Task: estimate the r²SCAN+rVV10, against HSE06's band edges result for a Pd interstitial defect in Ag2SnTe2S in Cmc21, orthorhombic.
Answer: donor ionisation energy (E_C − E_D) 0.49 eV and trap depth of the deepest defect level, relative to the nearest band edge 0.10 eV

Q: What does r²SCAN, against HSE06's band edges give for O-site Ge in cuprous oxide in Pn-3m, cubic?
A: The donor ionisation energy (E_C − E_D) is 1.14 eV, the acceptor ionization energy is 1.52 eV and the trap depth of the deepest defect level, relative to the nearest band edge is 0.88 eV.

Task: estimate the r²SCAN, against HSE06's band edges result for Bi-site Ti in Bi7Ta3O18 in C2/m, monoclinic.
Answer: donor ionisation energy (E_C − E_D) 1.00 eV, acceptor ionization energy 2.54 eV and trap depth of the deepest defect level, relative to the nearest band edge 1.00 eV

Task: estimate the r²SCAN, against HSE06's band edges result for Mg-site Ag in Sm2MgPdO6 in P21/c, monoclinic (remark: 4f levels left out).
Answer: donor ionisation energy (E_C − E_D) 1.96 eV, acceptor ionization energy 1.91 eV and trap depth of the deepest defect level, relative to the nearest band edge 1.52 eV